Computed values

Ir6Te3S (No. 146)
functional: PET-OMAD-S (machine-learned potential)
remark: doubtful: the cell and its end members may not have kept one structure
E_mix (ref. Ir3Te2 and Ir3S2, both R32): 32.63 meV per atom

Ir6TeS3 (No. 146)
functional: OFR2
remark: doubtful: it includes the strain energy of another functional's geometry
E_mix (ref. Ir3Te2 and Ir3S2, both R32): 25.61 meV per atom